Simulation summary

one-shot HSE06 on r2SCAN+rVV10 orbitals and geometries gives a freestanding Hf0.5Zr0.5O2 membrane with (001) faces and 5 cation layers, derived from the centrosymmetric Pbcn polymorph (indices defined for lattice constants 5.0, 5.7, 5.2 Å, hafnium and zirconium occupying alternate planes, nothing adsorbed) (remark: not checked against measurements; the k-mesh can miss a band edge) a mean electron affinity χ of the two faces, referenced to the bulk conduction band minimum of 1.92 eV.

HSE06 on r2SCAN+rVV10 geometries predicts that an isolated slab with 8 metal-atom layers built from bulk ferroelectric Pca21 HfO2 in the (011) orientation (polar c direction, ε∥ = -1.5% (biaxial), each 36 Å² cell carrying 1 extra OH⁻ on its positive surface and 1 extra H⁺ on its negative surface) (remark: not checked against measurements; sensitive to the arrangement of H; the k-mesh can miss a band edge) has an electron affinity χ of the positively poled surface, referenced to the bulk conduction band minimum of 1.97 eV and an Eea relative to the bulk conduction-band edge (negatively polarised face) of 0.86 eV.

one-shot HSE06 on r2SCAN+rVV10 orbitals and geometries gives a free-standing (110) film of 8 cation layers cut from monoclinic (P21/c) ZrO2 (with 3 NH3 taken up on each face per 39 Å² cell) (remark: not checked against measurements; some molecules are loosely bound and turn easily; sensitive to the arrangement of H; the k-mesh can miss a band edge) a mean electron affinity χ of the two faces, referenced to the bulk conduction band minimum of 0.97 eV.